First-principles data

ordered GeS1.5Se0.5 [No. 156], at 1 gigapascals; PBE+D3(BJ); volume: 19 Å³/atom
Sc2InAlN4 [C2/m], +0.8% uniaxial strain along [100]; PBEsol (remark: doubtful: the k-points may have missed a band edge, or a crossing of bands); hole mass (harmonic mean over directions): 0.715 m_e
Pb2TiZrO6 [No. 225], at the lattice parameters of Pb2HfZrO6; PBE; calculated band gap: 2.3 eV
Ba3HfTi2O9 [No. 99]; PBE; volume: 14 Å³/atom
AuCuSb [P4/nmm]; PBEsol; calculated band gap: 0.0 eV
In3PAs2 [No. 156]; GFN1-xTB (tight binding); bulk modulus: 57 GPa
Ga2AlP3 [No. 156], +2.4% shear deformation between [11-20] and [1-100]; PBE; calculated band gap: 1.5 eV
ZrSi2O6 [No. 5]; r2SCAN+D3(BJ); volume: 15 Å³/atom